Computed values

Q: What does r2SCAN+rVV10 give for a single H adatom on the bare wurtzite ZnO(101̄0) surface (remark: may depend on the cell and k-mesh)?
A: The minimum adatom–O distance in the ground-state adsorption geometry is 0.97 Å, the adsorption height at the most stable site, measured from the clean surface's topmost atom is 0.95 Å, the q_Bader at the most stable adsorption site is 0.58 e and the adatom local spin magnetic moment, magnitude, by Hirshfeld analysis at the energetically most favorable site is 0.01 Bohr magnetons.